Calculated properties

| Crystal | Space group | Case | Functional | Remark | Result |
|---|---|---|---|---|---|
| Si2CGe | R3m | under +0.5% of biaxial strain in the (0001) plane (on the ordered crystal's own axes) | SCAN | - | density of electronic states g(E) within roughly 0.4 eV on either side of the Fermi level 0.169 states/eV per atom |
| Ti₆Pt₇Al₁₆ intermetallic | #225 | - | GGA-PBE | - | density of electronic states g(E) within roughly 0.4 eV on either side of the Fermi level 0.347 states/eV per atom |
| Au₃Li intermetallic | #221 | - | MS2 | doubtful | density of electronic states g(E) within roughly 0.4 eV on either side of the Fermi level 0.241 states/eV per atom |
| europium monoxide | #225 | neutral europium vacancy, supercell size: 32 atoms | r2SCAN meta-GGA | doubtful | density of electronic states g(E) within roughly 0.4 eV on either side of the Fermi level 0.698 states/eV per atom; DOS spin polarization near EF 93.77 % |
| Y2AlSi2 | C2/m | Zn substituting for Si, 1 in 14 | GGA-PBE | - | density of electronic states g(E) within roughly 0.4 eV on either side of the Fermi level 0.495 states/eV per atom |
| Si₂Ge₅C | #111 | - | GGA-PBEsol | - | density of electronic states g(E) within roughly 0.4 eV on either side of the Fermi level 0.106 states/eV per atom; mixing enthalpy with respect to P-43m Si₃Ge₅ and P-43m Ge₅C₃ 92.17 meV/atom |
| CdO | Fm-3m | Hg substituting for Cd, 1 in 16 | r2SCAN meta-GGA | - | density of electronic states g(E) within roughly 0.4 eV on either side of the Fermi level 0.156 states/eV per atom |
| Ta2NbIr | Fm-3m | neutral Ir-on-Nb antisite, 32-atom cell | rev-vdW-DF2 | - | density of electronic states g(E) within roughly 0.4 eV on either side of the Fermi level 0.687 states/eV per atom |
| Co₃Cu₃S₄Se₂ | #156 | - | rVV10 | - | density of electronic states g(E) within roughly 0.4 eV on either side of the Fermi level 0.722 states/eV per atom; DOS spin polarization near EF -6.81 %; largest local spin magnetic moment μ_spin 0.646 μB |
| Ti₃Se₄ (titanium selenide) | #176 | neutral selenium vacancy (4-fold site), supercell size: 28 atoms | r2SCAN meta-GGA | - | density of electronic states g(E) within roughly 0.4 eV on either side of the Fermi level 0.631 states/eV per atom |
| SrRuO3 | Cmcm | neutral O vacancy (5-fold site), 30-atom cell | DFT-LDA | - | density of electronic states g(E) within roughly 0.4 eV on either side of the Fermi level 0.599 states/eV per atom |
| TaNb7N8 | Fmm2 | neutral Nb vacancy (site 1 of 4), 32-atom cell | GGA-PBEsol | - | density of electronic states g(E) within roughly 0.4 eV on either side of the Fermi level 0.234 states/eV per atom |
| YNi₂ intermetallic | #227 | - | DFT-LDA | - | density of electronic states g(E) within roughly 0.4 eV on either side of the Fermi level 0.707 states/eV per atom |
| NbSiAs | P4/nmm | In substituting for Si, 1 in 8 | GGA-PBE | - | density of electronic states g(E) within roughly 0.4 eV on either side of the Fermi level 0.276 states/eV per atom |
| Al₂CS | #166 | neutral sulfur on the aluminum site, supercell size: 28 atoms | GGA-PBE | - | density of electronic states g(E) within roughly 0.4 eV on either side of the Fermi level 0.093 states/eV per atom |
| HfTi₂N₃ (hafnium titanium nitride) | #164 | - | revPBE | - | density of electronic states g(E) within roughly 0.4 eV on either side of the Fermi level 0.378 states/eV per atom |
| Pd₃Ga intermetallic | #221 | - | vdW-DF-C09 | doubtful | density of electronic states g(E) within roughly 0.4 eV on either side of the Fermi level 0.732 states/eV per atom |
| tungsten mononitride(10-10) | #186 | film 5.1 angstroms in thickness | GGA-PBE | doubtful | density of electronic states g(E) within roughly 0.4 eV on either side of the Fermi level 0.814 states/eV per atom |
| TaNbWSi6 | P2 | In substituting for Si (next to 1 Nb, 9 Si, 1 Ta and 3 W), 1 in 24 | GGA-PBE | - | density of electronic states g(E) within roughly 0.4 eV on either side of the Fermi level 0.304 states/eV per atom |
| rutile CrO2 | P42/mnm | - | GGA-PBEsol | - | density of electronic states g(E) within roughly 0.4 eV on either side of the Fermi level 0.330 states/eV per atom; DOS spin polarization near EF 96.67 %; largest local spin magnetic moment μ_spin 1.717 μB |
| Ti₃S₅Se | #156 | bromine-on-sulfur substitution (site 2 of 5), 1/20 substitution | PBE+D2 | - | density of electronic states g(E) within roughly 0.4 eV on either side of the Fermi level 0.287 states/eV per atom |
| Ta₂PdS₄Se₂ | #8 | - | GGA-PBEsol | - | density of electronic states g(E) within roughly 0.4 eV on either side of the Fermi level 0.182 states/eV per atom |
| Cu3Au-type Cu₃Pt | - | zinc-on-platinum substitution, 1/8 substitution | GGA-PBE | - | density of electronic states g(E) within roughly 0.4 eV on either side of the Fermi level 0.348 states/eV per atom |
| TaNbC (tantalum niobium carbide) | #10 | - | vdW-DF-cx | - | density of electronic states g(E) within roughly 0.4 eV on either side of the Fermi level 0.388 states/eV per atom |